A neutral V(Si) center in Sn2GeSi (P-3m1) (32-atom cell) was studied in DFT (PBEsol), where its electronic density of states near the Fermi level (within about 0.4 eV) equals 0.297 states/eV per atom. Within HSE06 hybrid DFT, Ba substituting for Ca (12-fold site) in SrCa8Mg4 (I4/mmm) (12.5% Ba) is found to have an electronic density of states near the Fermi level (within about 0.4 eV) of 0.816 states/eV per atom. Within rVV10, a neutral V(Te) center (site 2 of 6) in Ge3BiGaTe6 (Cm) (33-atom cell) is found to have an electronic density of states near the Fermi level (within about 0.4 eV) of 0.382 states/eV per atom. Within r2SCAN+SOC, a neutral V(La) center (14-fold site) in Mg5La6Ag (Cmmm) (36-atom cell) is found to have an electronic density of states near the Fermi level (within about 0.4 eV) of 1.011 states/eV per atom.